{"compound": "AlN (P63mc) with S on 6.25% of the N sites (3.0×10²¹ cm⁻³)", "system": "periodic array of neutral dopants, at the undoped r2SCAN lattice, no spin-orbit coupling", "method": "HSE06 on r2SCAN geometries", "remark": "not checked against measurements", "sulfur character of the conduction band edge [%]": 1.7, "minority-minus-majority spin splitting of the conduction band minimum (CBM) [eV]": -0.777}